DFT results

crystal & symmetry & method & electron effective mass [m₀] \\
\hline
C₆H₄N₈O₃ & C2/c & r²SCAN+rVV10 & 6.90 \\
Cs₂MnP₂O₇ & Pnma & r²SCAN+U & 0.50 \\
FrLiNd₂O₄ & Cmcm & r2SCAN & 0.64 \\
Ce₂Fe₂O₅S₂ & I4/mmm & r2SCAN & 4.00 \\
HgVTeO₆ & C2/c & r2SCAN & 3.10 \\
Cu₂NiF₈ & P2₁/c & r²SCAN+U & 2.00 \\
Ba₃SrPu₂O₉ & C2/m & r2SCAN & 40.00 \\
Ba₆Bi₂PN & P2₁/c & r²SCAN+rVV10 & 0.66 \\
BaBiMgF₇ & P2₁/c & r2SCAN & 2.70 \\
CaVSbO₆ & P-31c & r2SCAN & 1.40 \\
Li₃Sm₂TmSe₆ & C2/m & r2SCAN & 0.45 \\
double perovskite Ca₂ScNbO₆ & - & r2SCAN & 1.10 \\
C₂H₆Zn & P2₁/c & r²SCAN+rVV10 & 1.20 \\
ordered LiSn₀.₅Ge₀.₅Cl₃ & R3 & r²SCAN+rVV10 & 1.20 \\
Ra₂LuAmO₆ & Fm-3m & r2SCAN & 10.00 \\
K₃MnO₄ & I-42m & r²SCAN+U & 6.10 \\
TlPHSe₃ & C2/m & r²SCAN+rVV10 & 0.33 \\
DyCrO3 & Pnma & r²SCAN+U & 1.30 \\
Li₂VHO₂ & P-3m1 & r2SCAN & 6.40 \\
RaSr(O₂)₂ & C2/m & r2SCAN & 0.76 \\
C₁₅H₁₃N₃O₂S & P-1 & r²SCAN+rVV10 & 14.00 \\
KTl₃Mo₂O₈ & P-3m1 & r2SCAN & 1.70 \\
Tl₃Mg₂VF₉ & P-3m1 & r²SCAN+U & 0.44 \\
RbP₇ & Pbcm & r²SCAN+rVV10 & 1.80 \\
C16H10O4 & P21/c & r²SCAN+rVV10 & 17.00 \\
K₂RuBr₄Cl₂ & C2/m & r²SCAN+rVV10 & 8.90 \\
BiMgO3 & R3 & r2SCAN & 1.50 \\
KBaCrCl₆ & P-31c & r²SCAN+U+rVV10 & 13.00 \\
Li₄Y₃SbS₈ & R-3m & r2SCAN & 0.63 \\
BaAgCuS2 & Cmme & r2SCAN & 0.57 \\
Cs₂Cd₂Se₂S & C2/m & r²SCAN+rVV10 & 0.27 \\
NaMnPdO₄ & Imma & r²SCAN+U & 0.95 \\